Computed values

[r2SCAN on r2SCAN+rVV10 geometries] HfO2(-111) (monoclinic, hydroxylated, 2.3 terminal OH nm⁻² + 2.3 bridging OH nm⁻²), surface Hf atom (bonded to 6 O, and to O of the adsorbate; 1.6 Å below the adsorbate-free surface's top heavy atom; one of 3 alike) beside intact adsorbed W(CO)6, adsorbed at a surface density of 0.76 × 10¹⁴ per cm² (remark: a bond of the surface opens): net Bader charge of the hafnium atom in the ground state = 2.66 e, QTAIM charge of Hf in the presence of the core hole, including the hole's charge = 2.78 e, CLS_max − CLS_min for Hf 4f7/2 over like atoms (initial state) = 0.14 eV